Computed values

r²SCAN predicts that Rh2Si (Pnma) (structure type Co2Si, lattice parameters b < a < c, [100] tensile test under uniaxial stress conditions) has a distance between the Rh-Rh neighbours that the load stretches most (at 12.5% tensile strain) of 3.271 Å, a distance between the Rh-Rh neighbours that the load stretches most (at 15% tensile strain) of 3.346 Å, a distance between the Rh-Rh neighbours that the load stretches most (at 17.5% tensile strain) of 3.416 Å, a distance between the Rh-Rh neighbours that the load stretches most (at 18.8% tensile strain) of 3.449 Å, a distance between the Rh-Rh neighbours that the load stretches most (at 20% tensile strain) of 3.482 Å and a distance between the Rh-Rh neighbours that the load stretches most (at 22.5% tensile strain) of 3.547 Å.